Simulation summary

* Pt3CuAl4 (R3), Au substituting for Cu, 1 in 4: PBEsol (remark: doubtful) mean density of states in a window of roughly ±0.4 eV centred on E$_F$ 0.220 states/eV per atom